crystal  space group  system  method  remark  highest optical phonon frequency at Γ [cm⁻¹]
cubic NbMo  Pm-3m  -  DFT (PBEsol)  without LO-TO splitting  258
orthorhombic Al4SbAs3  Amm2  -  DFT (PBEsol)  without LO-TO splitting  371
cubic manganese selenide (MnSe)  Fm-3m  -  DFT (r2SCAN)  not the ground state; without LO-TO splitting  132
monoclinic TaSbO5  Pm  +1.2% uniaxial strain along [010]  DFT (PBE)  without LO-TO splitting  859